| compound | symmetry | case | theory | remark | result |
|---|---|---|---|---|---|
| zinc-blende GaAs | F-43m | C on As's site, charge -1, no free-carrier scattering, 1e20 defects/cm³ | HSE06 (partly with r2SCAN force constants) + T-matrix and Boltzmann transport | the same calculation in r2SCAN missed its lab check on dopants that give free carriers; the defect's scattering is probably a little low | mean phonon-defect scattering rate (0.5 THz) 0.011 ns⁻¹; mean phonon-defect scattering rate (1 THz) 0.21 ns⁻¹; mean phonon-defect scattering rate (1.5 THz) 1.6 ns⁻¹; mean phonon-defect scattering rate (2 THz) 12 ns⁻¹; mean phonon-defect scattering rate (3 THz) 76 ns⁻¹; mean phonon-defect scattering rate (4 THz) 95 ns⁻¹ |
| the reaction SiH2F* → SiH2* + F* on Ru/Si-terminated CsCl-type RuSi(110) | - | - | rev-vdW-DF2 | - | F-Si distance in the transition state (breaking bond) 2.42 Å; magnitude of the transition state's imaginary frequency (rigid slab) 95 cm-1; net Bader charge on the adsorbate in the transition state -0.40 e; zero-point correction to the forward barrier -0.04 eV |